{"compound": "Zr2Ti3In3", "space_group": "Immm", "method": "r2SCAN", "critical temperature for antiferromagnetic order [K]": 136, "magnetic ordering temperature in the mean-field approximation [K]": 252, "Weiss temperature [K]": -0.55, "magnon band width [meV]": 244}